Computed values

YAG (YAG) in Ia-3d, Ti(i) center, chemical potentials referenced to the elemental phases by r2SCAN with HSE06 band edges (remark: a lower state may be missing; an unsure finite-size correction; not checked against measurements) → E_form (EF at midgap) 1.14 eV, q minimizing the formation energy E_f(q) at EF = Eg/2 above the VBM 3 e